First-principles data

Task: estimate the DFT-r2SCAN result for an O_N center (site 2 of 3) in TaNb3PN3 [Pm, No. 6] (1 of 12 replaced).
Answer: average DOS within approximately ±0.4 eV of the Fermi level 0.136 states/eV per atom

Task: estimate the RPBE result for Ga substituting for Cd (7-fold site) in BaCaCd4Sb4 [P2/m] (25% Ga).
Answer: average DOS within approximately ±0.4 eV of the Fermi level 0.181 states/eV per atom

Q: What does DFT (LDA) give for a Pb_Ga center (site 1 of 2) in InGaSb2 [R3m, No. 160] (25% Pb-doped)?
A: The average DOS within approximately ±0.4 eV of the Fermi level is 0.188 states/eV per atom.

Task: estimate the DFT-PBEsol result for W4MoSi10 [Fmmm, No. 69].
Answer: average DOS within approximately ±0.4 eV of the Fermi level 0.127 states/eV per atom

Q: What does DFT-PBE give for layered perovskite Sr2RuO4 [I4/mmm]?
A: The average DOS within approximately ±0.4 eV of the Fermi level is 0.488 states/eV per atom.

Task: estimate the DFT-PBE result for LaO [F-43m] (remark: doubtful).
Answer: average DOS within approximately ±0.4 eV of the Fermi level 1.300 states/eV per atom

Q: What does GFN1-xTB (tight binding) give for NbMoS2Se2 [P-6m2, No. 187]?
A: The average DOS within approximately ±0.4 eV of the Fermi level is 0.583 states/eV per atom.

Task: estimate the LAK result for a neutral Cu-on-Ru antisite in RuCuAl4 [R-3m] (24-atom cell).
Answer: average DOS within approximately ±0.4 eV of the Fermi level 0.370 states/eV per atom

Task: estimate the rSCAN result for a Si_As center (5-fold site) in CaBe2Ge2-type LaNi2As2 (25% Si-doped).
Answer: average DOS within approximately ±0.4 eV of the Fermi level 0.497 states/eV per atom

Q: What does MS2 give for Al substituting for Ni in rammelsbergite (NiAs2) [Pnnm] (25% Al)?
A: The average DOS within approximately ±0.4 eV of the Fermi level is 0.285 states/eV per atom.

Q: What does DFT (LDA) give for C substituting for N in δ′-Ti2N [I41/amd] (25% C)?
A: The average DOS within approximately ±0.4 eV of the Fermi level is 0.496 states/eV per atom.

Task: estimate the DFT-r2SCAN result for a two-dimensional (2D) nanosheet of TiOBr.
Answer: average DOS within approximately ±0.4 eV of the Fermi level 0.541 states/eV per atom

Task: estimate the DFT-r2SCAN result for SiSn [Cm].
Answer: average DOS within approximately ±0.4 eV of the Fermi level 0.087 states/eV per atom

Task: estimate the PW91 result for TiGeSi [Fdd2].
Answer: average DOS within approximately ±0.4 eV of the Fermi level 0.362 states/eV per atom

Q: What does rev-vdW-DF2 give for a C_N center in HfWN2 [P-6m2, No. 187] (1 of 18 replaced)?
A: The average DOS within approximately ±0.4 eV of the Fermi level is 0.145 states/eV per atom.

Q: What does WC give for a neutral Lu_Au center in B2 LuAu (periodic cell with 32 atoms)?
A: The average DOS within approximately ±0.4 eV of the Fermi level is 0.621 states/eV per atom.